First-principles data

Formula	Symmetry	Case	Functional	Remark	Result
dimolybdenum carbide	Pbcn	ζ-Fe$_{2}$N structure, a < c < b, shear along [100] on (010), remaining stresses relaxed to zero	r2SCAN	past the first instability in r2SCAN	strain normal to the shear plane at 17.5% shear strain -0.2 %; strain normal to the shear plane at 21% shear strain -0.4 %; strain normal to the shear plane at 24.5% shear strain 0.0 %; strain normal to the shear plane at 28% shear strain 0.5 %
aluminum arsenide	F-43m	under equibiaxial tensile strain in the (100) plane, relaxed along the normal	r2SCAN	-	out-of-plane strain at 12% biaxial strain -13.0 %; out-of-plane strain at 14% biaxial strain -15.4 %; out-of-plane strain at 16% biaxial strain -17.6 %; out-of-plane strain at 18% biaxial strain -20.0 %; out-of-plane strain at 20% biaxial strain -23.1 %; out-of-plane strain at 22% biaxial strain -26.4 %
vanadium nitride	Fm-3m	under (001)[110] shear, all other stress components relaxed	r2SCAN	in r2SCAN the structure is unstable, or nearly so, even before it's strained; run without spin, though a magnetic state lies lower at the highest stress	strain normal to the shear plane at 40.2% shear strain 5.6 %; strain normal to the shear plane at 42% shear strain 13.7 %
ruthenium monosilicide	Pm-3m	(110)[001] shear at a constant hydrostatic pressure of 8 GPa, other stress components relaxed, stress and strain relative to the hydrostatic state	r2SCAN	past the first instability in r2SCAN	strain normal to the shear plane at 14% shear strain 2.0 %; strain normal to the shear plane at 17.5% shear strain 3.2 %; strain normal to the shear plane at 21% shear strain 4.5 %; strain normal to the shear plane at 24.5% shear strain 5.9 %; strain normal to the shear plane at 28% shear strain 7.2 %; strain normal to the shear plane at 31.5% shear strain 8.5 %
silica	P4$_{1}$2$_{1}$2	α-cristobalite type, shear plane (001), shear direction [010], other stresses relaxed to zero	r2SCAN	-	strain normal to the shear plane at 1.4% shear strain 0.0 %; strain normal to the shear plane at 2.4% shear strain 0.0 %; strain normal to the shear plane at 3% shear strain 0.0 %; strain normal to the shear plane at 3.5% shear strain 0.0 %; strain normal to the shear plane at 4.4% shear strain 0.0 %; strain normal to the shear plane at 5.2% shear strain 0.0 %
trinickel silicide	Pm-3m	L12, (111)[11-2] shear, remaining stress components relaxed to zero	r2SCAN	-	strain normal to the shear plane at 1.4% shear strain 0.0 %; strain normal to the shear plane at 3.5% shear strain 0.1 %
palladium silicide	P-62m	Fe$_{2}$P-type crystal, [0001] shear loading on (11-20), cell otherwise free to relax	r2SCAN	-	strain normal to the shear plane at 14% shear strain 4.9 %; strain normal to the shear plane at 15.1% shear strain 5.7 %; strain normal to the shear plane at 15.8% shear strain 6.1 %; strain normal to the shear plane at 16.2% shear strain 6.2 %; strain normal to the shear plane at 16.6% shear strain 6.0 %; strain normal to the shear plane at 17.5% shear strain 6.2 %
cadmium sulphide	F-43m	under (111)[11-2] shear, all other stress components relaxed	r2SCAN	-	strain normal to the shear plane at 42% shear strain -4.1 %; strain normal to the shear plane at 43.5% shear strain -4.2 %; strain normal to the shear plane at 45.5% shear strain -4.4 %; strain normal to the shear plane at 49% shear strain -4.7 %
tungsten carbide	P-6m2	WC-type crystal, [-12-10] shear loading on (10-11), cell otherwise free to relax	r2SCAN	-	strain normal to the shear plane at 1.4% shear strain 0.0 %; strain normal to the shear plane at 3.5% shear strain 0.1 %; strain normal to the shear plane at 7% shear strain 0.3 %; strain normal to the shear plane at 10.5% shear strain 0.7 %; strain normal to the shear plane at 14% shear strain 1.3 %; strain normal to the shear plane at 17.5% shear strain 1.9 %
NiAl3	Pnma	cementite-type structure, axes c < a < b, in shear on (110) along [001], other stresses relaxed	r2SCAN	past the peak, where the crystal may have given way	strain normal to the shear plane at 13.6% shear strain -2.0 %
Mo3Al	Pm-3n	Cr3Si-type structure, in shear on (011) along [100], other stresses relaxed	r2SCAN	-	strain normal to the shear plane at 1.4% shear strain 0.0 %; strain normal to the shear plane at 3.5% shear strain 0.0 %; strain normal to the shear plane at 7% shear strain 0.1 %; strain normal to the shear plane at 10.5% shear strain 0.2 %; strain normal to the shear plane at 14% shear strain 0.4 %; strain normal to the shear plane at 17.5% shear strain 0.6 %
scandium trialuminide	Pm-3m	L1_2 structure, equibiaxial tension in the (110) plane with equal in-plane strains, free along the normal	r2SCAN	past the first instability in r2SCAN	out-of-plane strain at 14% biaxial strain -3.6 %; out-of-plane strain at 16% biaxial strain -4.0 %; out-of-plane strain at 18% biaxial strain -4.3 %; out-of-plane strain at 20% biaxial strain -4.6 %; out-of-plane strain at 22% biaxial strain -5.0 %; out-of-plane strain at 24% biaxial strain -5.3 %